Computed values

compound & space group & method & result & measured \\
\hline
alpha-ZrSi & Pnma & rVV10 & formation enthalpy -0.83 eV atom⁻¹ & formation enthalpy = -37 kcal/mol (FeB type, 298 K) \\
Bi2MnTe4 & R-3m & revTPSS & elastic stiffness coefficient c$_{33}$ 27.1 GPa; elastic stiffness coefficient c$_{44}$ 16.3 GPa; elastic stiffness coefficient c$_{66}$ 21.0 GPa & - \\